Calculated properties

crystal & space group & case & functional & remark & Np↑ − Np↓ in the atom's PAW sphere [electrons] \\
\hline
monoclinic HfO2 & P21/c & interstitial O next to interstitial O, charge +1, spin 1/2, about C1 symmetry, nucleus: O with 3 Hf at 2.05 to 2.11 Å and 1 O at 2.25 Å, 2.25 Å from the atom with the most spin & hybrid DFT (HSE06) & - & 0.099 \\
alpha-quartz SiO2 & P3221 & F on O's site next to a vacancy of Si, charge -2, spin 1/2, about C1 symmetry, nucleus: O with 2 Si at 1.61 to 1.65 Å, 2.64 Å from the atom with the most spin & hybrid DFT (HSE06) & HSE06, which gave the structure, may spread the hole too far & 0.011 \\